Calculated properties

We ran r2SCAN meta-GGA on a Sb-for-Bi substitution (SbBi) (site 2 of 3) in Bi4Mg2SrBa in I4mm (1 in 20) and found that its lattice parameter a is 4.672 Å, its c-axis lattice parameter is 24.50 Å, its mean dopant–neighbour distance over the 4 closest atoms is 2.912 Å and its relative change in volume per atom is -0.229 %.

When InZnCa in P31m is calculated with r2SCAN meta-GGA, the lattice parameter a is 7.335 Å and the c-axis lattice parameter is 4.619 Å.

When Ti substituting for Zr (next to 12 Al, 3 Y and 1 Zr) in YZr3Al8 in P3m1 (11.1% Ti) is calculated with r2SCAN meta-GGA, the lattice parameter a is 5.313 Å, the c-axis lattice parameter is 8.873 Å, the mean dopant–neighbour distance over the 16 closest atoms is 3.178 Å and the relative change in volume per atom is -0.659 %.

We ran r2SCAN meta-GGA on a Nb-for-Ti substitution (NbTi) (next to 1 Rh, 1 Ta and 9 Ti) in RhTa2Ti8 in P-1 (1 in 24) and found that its lattice parameter a is 4.539 Å, its cell length b is 5.360 Å, its c-axis lattice parameter is 7.956 Å, its mean dopant–neighbour distance over the 11 closest atoms is 2.876 Å and its relative change in volume per atom is 0.144 %.

We ran r2SCAN meta-GGA on Sn2CrHf6 in P-62m and found that its lattice parameter a is 7.890 Å, its c-axis lattice parameter is 3.478 Å, its theoretical density is 12.04 g cm⁻³, its average nearest-neighbor distance is 2.821 Å and its average distance from Sn to its 9 nearest neighbors is 3.029 Å.

We ran r2SCAN meta-GGA on GaInPAs in P2 and found that its lattice parameter a is 5.766 Å, its cell length b is 5.821 Å and its c-axis lattice parameter is 9.100 Å.

We ran r2SCAN meta-GGA on Al5InP6 in C222 and found that its lattice parameter a is 5.540 Å, its cell length b is 16.61 Å and its c-axis lattice parameter is 5.541 Å.

We ran HSE06 hybrid DFT on MgSnSi2O6 in C2/c and found that its lattice parameter a is 10.69 Å, its cell length b is 9.735 Å, its c-axis lattice parameter is 5.449 Å, its theoretical density is 3.671 g cm⁻³, its average nearest-neighbor distance is 1.702 Å and its lattice parameter β (conventional cell) is 109.6 degrees.